DFT results

crystal, space group, method, ΔEf [eV/atom]
Zr6Cr3NiIr2, "Cmmm, orthorhombic", PBEsol, -0.3
Ba4ZnCd, Cmmm, HSE06, -0.2